{"compound": "diplatinum silicide", "space_group": "I4/mmm", "system": "substitutional O (O_Pt) in the off-centre configuration", "method": "PBEsol", "remark": "not checked against measurements", "formation energy relative to that of O's most stable site (extreme Pt-rich limit, where a native defect costs no energy) [eV]": 0.00, "formation energy relative to that of O's most stable site (extreme Si-rich limit, where a native defect costs no energy) [eV]": 0.00, "formation energy relative to that of O's most stable site (chemical potentials midway between their two extremes) [eV]": 0.00}
{"compound": "gaseous GeCl3(NCO)", "system": "name: trichloro(isocyanato)germane", "method": "ωB97M-V//ωB97X-D3(BJ)", "remark": "not checked against measurements", "vertical ionization energy [eV]": 11.58, "adiabatic ionization energy [eV]": 11.00, "vertical electron affinity [eV]": 0.42, "adiabatic electron affinity [eV]": 1.93, "anion vertical detachment energy [eV]": 3.70}
{"compound": "monoclinic HfO2", "space_group": "P21/c", "system": "Li on Hf's site, net spin 2 μB at charge +1 and 1 μB at charge 0", "method": "r2SCAN", "remark": "the same atoms are lower as another defect; one charge would lose its carrier to a band; from an extrapolated curve; such values missed their lab check", "relaxation energy (charge +1, from the geometry of charge 0) [eV]": 0.79, "Huang Rhys factor (charge +1, from the geometry of charge 0)": 23}
{"compound": "B-doped polar orthorhombic HfO2 (Pca2₁) with B on 12.5% of cation sites and charge-compensating vacancies on 3.12% of O sites", "system": "zero external stress, single Hf28B4O62 SQS cell, lowest-lying free (unconstrained) switching path found, 32-f.u. cell", "method": "HSE06 on r²SCAN+rVV10 geometries", "remark": "not checked against measurements; the saddle is unconfirmed", "switching barrier [meV per formula unit]": 49.6}
{"compound": "gas-phase reaction SiBr3N(CH3)2 → SiBr2N(CH3)2 + Br", "method": "RPBE//PBE0-D3(BJ)", "remark": "not checked against measurements", "reaction enthalpy at 298 K [kJ/mol]": 322.2}
{"compound": "amorphous oxide with a metal composition of In:Ga:Zn = 2:3:1", "system": "In atom (with a share of the trapped electrons; neighbours O at 2.13, 2.19, 2.21 and 2.34 Å; nearest metal Ga at 2.72 Å; 2.93 Å from the defect) at interstitial H (charge -1; as a hydroxyl; nearest metals Zn at 2.4 Å, In at 2.5 Å, In at 2.5 Å, In at 2.6 Å and In at 2.9 Å)", "method": "LAK ΔSCF on r²SCAN geometries", "remark": "not checked against measurements; a learned potential made the glass; metals trap two of the electrons, and in HSE06 such forms are almost never as stable as charge +1; includes a lasting rearrangement of the glass; without the cell's charged background, about 0.2 eV higher per unit of positive charge", "core-level In 3d binding-energy shift (relative to its element's mean in the defect-free film) [eV]": -0.36}
{"compound": "bare Cu(111) surface", "system": "reaction Hf(NMe2)4 → C8H23HfN4* + H* (by C-H scission; Hf(NMe2)4 = tetrakis(dimethylamido)hafnium) at a full inhibitor layer of 3-hexyne (bound by hexyne → C6H9* + ½ H2; 2.7 per nm²), 1.48 nm² periodic slab, gas held at 10 Pa", "method": "transition-state theory on r²SCAN+rVV10", "remark": "not checked against measurements; a product has no bond to the surface, and might desorb; an unconfirmed saddle; the inhibitors move aside, over an unknown barrier; with estimated vibrations", "log10 of the reverse rate constant in s⁻¹ (250 °C)": 12.2}
{"compound": "reaction Ru(acac)3(g) + 9 Zn(C2H5)2(g) → Ru(s) + 9 Zn(g) + 45/2 C2H4(g) + 6 CO(g) + 21/2 H2(g)", "system": "acac: acetylacetonate", "method": "RPBE//rev-vdW-DF2", "remark": "this method missed its lab check, putting depositions too far uphill", "electronic reaction energy [eV]": 23.54, "reaction free energy with each gas at 1 bar (200 °C) [eV]": -4.31, "reaction free energy with each gas at 1 bar (300 °C) [eV]": -9.36, "reaction free energy with each gas at 1 bar (400 °C) [eV]": -14.38}
{"compound": "electron-impact cracking of VOCl gas to VO⁺ + Cl + 2e⁻", "method": "ωB97M-V//ωB97X-D3(BJ)", "remark": "not checked against measurements", "thermochemical threshold energy at 0 K [eV]": 11.73}
{"compound": "an isolated pair of neutral Cd and Bi atoms", "system": "lowest electronic state found, relative to the separate atoms", "method": "scalar-relativistic PBE0", "remark": "not checked against measurements", "interaction energy (0.4 Å apart) [eV]": 8712.9, "interaction energy (0.45 Å apart) [eV]": 6109.3, "interaction energy (0.5 Å apart) [eV]": 4435.6, "interaction energy (0.6 Å apart) [eV]": 2505.8, "interaction energy (0.7 Å apart) [eV]": 1457.3, "interaction energy (0.8 Å apart) [eV]": 873.3}
{"compound": "gas-phase dissociative electron attachment e⁻ + Ga(CH2SiMe3)Cl2 → Ga(CH2SiMe3)Cl + Cl⁻", "method": "PBE0-D3(BJ)//ωB97X-D3(BJ)", "remark": "not checked against measurements", "thermochemical threshold energy at 0 K [eV]": 0.79}
{"compound": "gaseous Ge(vinyl)⁻", "system": "triplet, anion of: vinylgermanium", "method": "PBE0-D3(BJ)//ωB97X-D3(BJ)", "remark": "the singlet is spin-contaminated, so the true gap is probably about twice this", "electronic energy of the singlet relative to the triplet [eV]": 0.21}
{"compound": "gas-phase reaction ZnCl2 + H2O → ZnCl(OH) + HCl", "method": "PBE0-D3(BJ)//ωB97M-V", "remark": "not checked against measurements; the saddle lies below the separated products; the barrier from the reactants' complex may be much higher", "activation enthalpy at 298 K (one step, from separated reactants) [kJ/mol]": 51.8}
{"compound": "amorphous oxide with a metal composition of In:Ga:Zn = 2:1:2", "system": "Zn atom (bonded to 4 O at 1.94 to 2.09 Å), melt-quench model no. 1, without defects", "method": "LAK on r²SCAN geometries", "remark": "such values missed their lab check; a learned potential made the glass", "quadrupole coupling C_Q of ⁶⁷Zn [MHz]": 23.5}
{"compound": "W(110) with adsorbed WHOF3", "method": "rev-vdW-DF2", "remark": "some starts fell apart, so it may be short-lived", "shortest bond from adsorbate W to surface W [Å]": 2.60, "shortest bond from adsorbate F to surface W [Å]": 2.25, "shortest bond from adsorbate H to surface W [Å]": 1.87, "shortest bond from adsorbate O to surface W [Å]": 2.13, "longest W-F bond length within the adsorbate [Å]": 1.99, "W-H bond length within the adsorbate [Å]": 1.84}
{"compound": "SiIOCH3 adsorbed on the (10-12) facet of NbSi2 with Si as the terminating layer", "method": "RPBE//rev-vdW-DF2", "remark": "the same calculation in rev-vdW-DF2 missed its lab check; the surface itself rearranges; some starts fell apart, so it may be short-lived", "formation energy (against CH4(g), H2O(g), SiH4(g), HI(g) and H2(g)) [eV]": 0.08}